Computed values

r²SCAN run on amorphous InGaZnO4 of low density (5.53 g/cm³), Ga atom (neighbours O at 1.82, 1.83, 1.83 and 1.86 Å; nearest metal Zn at 3.08 Å), defect-free, quenched sample 3 (remark: not checked against measurements; a learned potential made the glass) finished: Ga 1s binding energy shift in the initial-state approximation, relative to the Ga mean in the pristine film = -0.36 eV
r²SCAN+rVV10 run on a single Rh adatom on Mo(110) (remark: this method missed its lab check on metal adatoms) finished: adsorption energy relative to the free atom (negative = bound) = -6.005 eV
GGA-PBEsol run on (101) surface of α-cristobalite SiO2 with 4.9 NH2 groups per nm², band of the symmetric C-H stretch of CH3 bonded to Si (3 modes per cell) at the reacting site after the step N-H* + SiMe3(NMe2) → N-SiMe3* + HNMe2, 1.6 nm² supercell (remark: one of several forms of this termination; the product may have lower forms) finished: mean length of the bonds involved in the stretch = 1.104 Å
r²SCAN on r²SCAN+rVV10 geometries run on hydroxylated m-HfO2(-111) slab with 2.3 singly coordinated and 2.3 bridge-bonded OH groups per nm² of surface, C atom (bonded to H, 2 C and Ru; one of 5 alike) of intact adsorbed (2,4-dimethylpentadienyl)(ethylcyclopentadienyl)ruthenium, coverage = 0.76/nm2 finished: ground-state QTAIM charge of C = -0.16 e, Bader charge on C in the core-hole state, including the charge of the hole = -1.22 e, adsorbate's uptake of Bader electrons in response to core ionisation (overstates the charge transfer) = 0.09, spread of the C 1s initial-state shifts across like atoms (highest minus lowest) = 0.22 eV
RPBE//rev-vdW-DF2 run on dissociation of adsorbed CH3N into adsorbed CH2N and H on Ru(10-15) finished: activation energy from the adsorbed reactant = 0.75 eV
HISS run on diamond cubic Si (Fd-3m), Zn on Si's site next to interstitial H, net spin 1 μB at charge 0 and 0 μB at charge -1 (remark: such values missed their lab check) finished: vertical emission energy for radiative capture of an electron by the defect in charge state 0 = 0.81 eV, E_opt (vertical), electron photoionization to the conduction band from charge -1 = 1.18 eV, E_em for hole capture at q = -1 (vertical, if radiative) = 0.24 eV, vertical photoionization energy for hole emission from charge state 0 = 0.62 eV